Computed values

We ran r2SCAN on a Ga atom (bonded to 4 O; 3.53 Å from the defect) at an O vacancy holding one H (charge +1; as H on metal; the missing O was bonded to 1 In and 2 Ga; nearest metals Ga at 1.9 Å, In at 2.2 Å, Ga at 2.4 Å, Ga at 2.9 Å and Ga at 3.5 Å) in amorphous InGaO_x (In/Ga = 1/1) (remark: not checked against measurements; a learned potential made the glass; without the cell's charged background, about 0.2 eV higher per unit of positive charge; with the core hole its sign may differ) and found that its initial-state Ga 1s binding-energy shift (relative to its element's mean in the defect-free film) is 0.09 eV and its initial-state Ga 1s binding-energy shift (relative to the same atom without the defect) is 0.07 eV. When rhombohedral InGaZnO4 (R3m) with B substituting for 11.1% of the In (1.4×10²¹ dopants per cm³) (crystal with separate Ga and Zn layers, neutral dopants in a periodic supercell, undoped r2SCAN lattice parameters, Cs site symmetry, without SOC) is calculated with HSE06 on r2SCAN geometries (remark: not checked against measurements; another form is close in energy, and other methods may prefer it), the number of free carriers per dopant in the host's bands is 0.00 and the theoretical gap between the doped cell's filled and empty bands (at the sampled k-points) is 2.942 eV.